Formula, Symmetry, Case, Method, Remark, Result
Dy2OS2, P21/c, "S on O's site, in the growth that favours it most", r2SCAN with HSE06 band edges, -, formation energy (EF = Eg/2) 1.72 eV
MgAs₂, I4₁22, interstitial H atom, HSE06, -, transition level ε(-/+) measured from the VBM 1.20 eV; transition level ε(-/+) measured down from the CBM 0.29 eV
TiMnPd₆(100) surface, P4/mmm, terminated by 4 Pd over TiMnPd₂, r²SCAN, -, work function 4.76 eV
Sr₃V₂O₃S₄(123̄0) surface, P6₃, "terminated by Sr (out of Sr₂O) over O, S, O (out of OS), S (out of OS), VS, SrO (out of Sr₂O) and S, from the bulk band edges", r²SCAN, -, ionisation energy 3.43 eV
Cs₂Ni₃S₄, P6₃/mmc, Pm substitutional on Ni, r2SCAN+rVV10 with HSE06 band edges, -, full width at half maximum of the emission band at 300 K for hole capture at charge 0 0.33 eV
YBi12O20, I23, "(110) surface, ending in Bi over 2 O", r²SCAN, -, mean of the two principal surface stresses (tension positive) -0.6 N/m
Y₄Zr₃O₁₂, P1̄, "Mg substitutional on Y, 2i site at (0.3, 0.13, 0.61), under the growth conditions most favorable for the defect", r2SCAN with HSE06 band edges, further charges may be stable, formation energy (EF = Eg/2) 0.54 eV
TeO2, C2/c, "(100) surface, ending in O over Te, from the bulk band edges", HSE06, -, ionisation energy 7.58 eV
monoclinic strontium metaniobate, -, interstitial H atom, r2SCAN with HSE06 band edges, further charges may be stable, transition level ε(0/+) measured from the VBM 4.08 eV; donor ionization energy (0/+) 0.45 eV
BaSr₂GaO₄F(100) surface, I4/mcm, terminated by Sr over 2 O, r²SCAN, -, mean of the two principal surface stresses (tension positive) 0.3 N/m
alpha-magnesium sulfate(110) surface, -, terminated by O over S and 2 O, r²SCAN, -, γ_surf 0.95 J/m2
Y₂Mo₃O₁₂ (yttrium molybdate), Pba2, interstitial H atom, r2SCAN with HSE06 band edges, -, "0–0 transition energy for hole capture starting from charge state 0 4.15 eV; dFC (hole capture, initial charge state 0) 1.19 eV; mean energy of the phonons coupled to hole capture by a centre of charge 0 77 meV; lower-bound Huang-Rhys factor for capture of a hole by the defect with charge 0 15.5; classical hole capture barrier from the configuration coordinate diagram (initial charge 0) 1.83 eV; PL peak position for radiative hole capture by the 0 charge state 2.95 eV"
SnTe3O8, Ia-3, Al on Sn's site, r2SCAN with HSE06 band edges, further charges may be stable, PL band width W(300 K) for electron capture by the 0 state 0.68 eV
TaCo2B, P21/c, "(010) surface, ending in 2 Co over TaB", r²SCAN, -, sphere-integrated magnetic moment of the topmost cobalt atoms 1.33 μ_B
Sr₂MgBiSb, Cmc2₁, Sb vacancy, r2SCAN+rVV10 with HSE06 band edges, -, no. of unpaired electrons for defect charge +2 1; no. of unpaired electrons for defect charge +1 0.00; no. of unpaired electrons for defect charge 0 1
SrCa₂Se₃, P3̄m1, "Se vacancy, site multiplicity 1, Wyckoff letter b, coordinates 0, 0, 0.5", HSE06, further charges may be stable, transition level ε(+/2+) measured from the VBM 1.51 eV; transition level ε(+/2+) measured down from the CBM 1.46 eV; transition level ε(0/+) measured from the VBM 2.43 eV; donor ionization energy (0/+) 0.54 eV